Ag2RhCl6 [R-3], neutral Ag vacancy, 36-atom cell, μi = μi(pure element); r2SCAN (remark: doubtful: it includes the strain energy of another functional's geometry); ΔEf: 1.31 eV
(10-10) WRu5 surface [P-62m], film 8.2 angstroms in thickness; r2SCAN; specific surface energy: 3.43 J m⁻²
Y3Ag3Si2Ge [P-62m]; MACE-MPA-0 (machine-learned potential); B0: 87 GPa
LaPt6Ge3Si [P-6m2], Ni-for-Pt substitution (11-fold site), substituted fraction x = 1/18; r2SCAN; unit cell dimension a: 7.230 angstrom; unit-cell parameter c: 4.020 angstrom; ⟨dNN⟩ (dopant site, 11-fold coordination): 2.751 angstrom; lattice volume change on a per-atom basis: -0.824 %